layer of SiO2 on top of Si3N4, added Al atom (bonded to 3 N at 1.85 to 1.91 Å; 2.1 Å into the amorphous Si3N4 from the interface) at a Si dangling bond (backed by three N) with Al in place of the Si (charge -3; spin moment 1 μB; 2.1 Å into the amorphous Si3N4 from the interface) in a stack by HSE (remark: one small model of the interface) → IAO partial charge on Al in the ground state 0.68 e
Al2O3 film on a cation-terminated (001) In0.5Ga0.5As substrate, Al atom (bonded to 4 O at 1.69 to 1.97 Å; 2.8 Å from the defect's centre; 3.4 Å into the amorphous Al2O3 from the interface) at an O vacancy (charge +2; 0.8 Å into the amorphous Al2O3 from the interface) in a stack by HSE (remark: one small model of the interface; the alloy is an ordered stand-in; atoms move off their sites) → IAO partial charge on Al in the ground state 1.38 e
non-crystalline Al2O3 layer over a non-crystalline In3GaZn2O8 underlayer, Al atom (bonded to 3 O at 1.74 to 1.80 Å and 1 N at 1.80 Å; bonded to the added N; 0.4 Å into the amorphous Al2O3 from the interface) at an O vacancy with added N (charge -1; 0.1 Å into the amorphous In3GaZn2O8 from the interface) in a stack by HSE (remark: one small model of the interface) → IAO partial charge on Al in the ground state 1.25 e
amorphous Al2O3 on amorphous SiO2, Al atom (bonded to 5 O at 1.77 to 2.09 Å; 4.6 Å from the defect's centre; 1.8 Å into the amorphous Al2O3 from the interface) at interstitial H (charge +1; 0.1 Å into the amorphous Al2O3 from the interface) in a stack by HSE (remark: one small model of the interface; includes a wider rearrangement of the stack) → IAO partial charge on Al in the ground state 1.33 e
β-Ga2O3(-201) capped with amorphous Al2O3, Al atom (bonded to 6 O at 1.91 to 2.14 Å; 3.5 Å from the defect's centre; 4.6 Å into the amorphous Al2O3 from the other interface) at interstitial H (charge +1; 4.5 Å into the amorphous Al2O3 from the interface) in a stack by HSE (remark: one small model of the interface; the glass has partly ordered; includes a wider rearrangement of the stack) → IAO partial charge on Al in the ground state 1.28 e